SiCl3OC(CH3)(CHC(CH3)(O))* → SiCl2OC(CH3)(CHC(CH3)(O))* + Cl* on Co/Si-terminated CoSi2(110) by harmonic transition-state theory on rev-vdW-DF2 (remark: this method missed its lab check on barriers; DFT didn't follow the whole path) → log10 of the reverse rate coefficient in s⁻¹ per surface site at 300 °C, for unit coverages of the reacting species 0.4, log10 of the reactive sticking probability at 300 °C 0.0
interstitial O in amorphous In-Zn oxide (In:Zn = 5:1), at a site where it rests at charge 0 as a peroxide ion, with O bonded to In at 2.26 Å, In at 2.33 Å, and O bonded to Zn at 2.06 Å, In at 2.29 Å, In at 2.36 Å by DD-PBE0 (remark: a learned potential made the glass; not checked against measurements, and a related check on crystals missed; one site in one model; includes a lasting rearrangement of the glass) → transition level ε(0/2−) measured down from the CBM 0.77 eV
polar orthorhombic (Pca21) Hf0.5Zr0.5O2 with Sr on 3.12% of the cation sites and compensating vacancies on 1.56% of the O sites, (111) film at -1% biaxial strain, one quasi-random Zr16Hf15SrO63 cell, uniform polarization reversal through the tetragonal structure by r²SCAN (remark: the same calculation in r2SCAN+rVV10 missed its lab check; real films switch at far lower fields) → intrinsic Ec from the steepest slope of the path (forward) 10.5 MV/cm, ideal coercive field from the steepest point of the switching energy profile, backward 7.7 MV/cm
6-atom Zn cluster on θ-TaN(0001) with a full layer of NH in the sites of the next N, most stable configuration found, no reaction with the surface by r²SCAN+rVV10 (remark: this method missed its lab check; includes a change of depth between the clusters; the program warned about an electronic state; the slab's magnetism may be an artefact; an idealized termination) → fragmentation energy into adsorbed clusters of 3 and 3 atoms 2.37 eV